r2SCAN meta-GGA run on Mo6Nb (R-3m) finished: shear modulus = 116 GPa, Young's modulus = 303 GPa